{"formula": "InSc₄C₂S (112̄0)", "sg": "#187", "case": "film thickness 8.4 Å", "xc": "vdW-DF3-opt1", "electron work function [eV]": 3.5}
{"formula": "Au₂Pd₂V (110)", "sg": "#139", "case": "film thickness 3.9 Å", "xc": "HSE06", "electron work function [eV]": 4.9}
{"formula": "HfTiN2", "sg": "Pmmn", "case": "(010) surface, 6.6 Å film", "xc": "WC", "electron work function [eV]": 2.3}
{"formula": "HfPo (101̄0)", "sg": "#194", "case": "film thickness 9.6 Å", "xc": "PBEsol", "remark": "doubtful: the cells may differ in a second way, such as a distortion that only some of them made, so their differences needn't come from the stated change", "electron work function [eV]": 3.7}